First-principles data

EuZr2NbN4 (P63/mmc) by r²SCAN → modulus of elasticity in shear 145 GPa, Young's modulus (Y) 356 GPa
RbZnScF6 (No. 51) by r²SCAN → modulus of elasticity in shear 40 GPa, Young's modulus (Y) 104 GPa
Na2ZnCl4 (No. 227) by r²SCAN → modulus of elasticity in shear 12.7 GPa, Young's modulus (Y) 33 GPa
UPdGa5 (No. 123) by r²SCAN → modulus of elasticity in shear 59.5 GPa, Young's modulus (Y) 149 GPa
CaMgSi (Pnma) by r²SCAN → modulus of elasticity in shear 44.2 GPa, Young's modulus (Y) 104 GPa
V2PtB2 (Cmmm) by r²SCAN → modulus of elasticity in shear 139 GPa, Young's modulus (Y) 355 GPa
BaIr2Ge2 (No. 139), nonmagnetic calculation by r²SCAN → modulus of elasticity in shear 50 GPa, Young's modulus (Y) 124 GPa
Dy4Rh7Sn6 (No. 229) by r²SCAN → modulus of elasticity in shear 72 GPa, Young's modulus (Y) 183 GPa